Simulation summary

Calculations on tetragonal PdTa (P4/nmm, No. 129) with r2SCAN+SOC yield a D(E) averaged from about 0.4 eV below to about 0.4 eV above EF of 0.560 states/eV per atom.

Calculations on a S-for-N substitution (S(N)) (next to 2 Fe) in monoclinic FeCa₂N₂ (C2/m, No. 12) (1 in every 12 substituted) with optB88-vdW (remark: not the ground state; doubtful: the result may owe much to the strain of another method's geometry) yield a D(E) averaged from about 0.4 eV below to about 0.4 eV above EF of 0.431 states/eV per atom, a spin polarisation in the vicinity of the Fermi level of -12.81 % and a max. atomic spin moment ms of 1.762 μB.

With r2SCAN, we obtain for a neutral Ru-on-Ta antisite (Ru(Ta)) in tetragonal Ru₃Ta₂La (P4/mmm, No. 123) (24-atom supercell) a D(E) averaged from about 0.4 eV below to about 0.4 eV above EF of 0.680 states/eV per atom.

Calculations on a neutral Si monovacancy (V(Si)) (site 8 of 8) in monoclinic Si₂CGe (Pm, No. 6) (vs. pure elements, 32 atoms/cell) with PBEsol (remark: doubtful: it relaxed to a cell whose proportions differ from the given one's by over 8%) yield a formation energy E_f of 0.44 eV.

Calculations on a neutral Au self-interstitial (Auᵢ) in trigonal AlAu₆La₂ (P-3m1, No. 164) (vs. pure elements, 27 atoms/cell) with r2SCAN+D3(BJ)-ATM yield a formation energy E_f of 0.94 eV.

Calculations on a neutral H monovacancy (V(H)) in monoclinic FrAsH (C2/m, No. 12) (vs. pure elements, 36 atoms/cell) with r2SCAN yield a formation energy E_f of 0.48 eV.

With r2SCAN+D3(BJ), we obtain for monoclinic MoWS₂Te₂ (Pm, No. 6) a V/N of 21.3 Å³/atom.

Calculations on the (100) surface of Ca2MgRh2 (P4/mbm) (10.4 Å film) with LDA yield a D(E) averaged from about 0.2 eV below to about 0.2 eV above EF of 0.499 states/eV per atom.

With r2SCAN+D3(BJ)-ATM, we obtain for a neutral Mg-on-Al antisite in Mg2GaAl3O8 (R3m) (56-atom cell, from the pure elements) (remark: doubtful: the cell isn't fully relaxed) a formation energy E_f of 3.87 eV.

When HgS (cinnabar, P3121) is measured, the formation enthalpy is -13.9 kcal/mol (298 K). Calculations on orthorhombic mercury sulfide (Pmmn, No. 59) with HSE06 yield a formation enthalpy of -0.15 eV atom⁻¹.

With PBEsol, we obtain for the (11-20) surface of InBiSe2 (R3m) (8.4 Å film) a VBM depth below vacuum of 4.52 eV.

With HSEsol, we obtain for a film, in (110) orientation, of InZnPtZr (~9 Å thick, outermost In replaced by Cd) (remark: doubtful: this k-mesh is coarse for a metal) a work function of 4.46 eV.